DFT results

MgRh, (110) film, about 11 Å thick, with Ir for the outermost Rh
functional: PBEsol
mean distance to the nearest neighbour: 2.641 Å
height between the outermost atoms: 9.123 Å
distance from a replaced site to the nearest atom of the rest of the film: 2.599 Å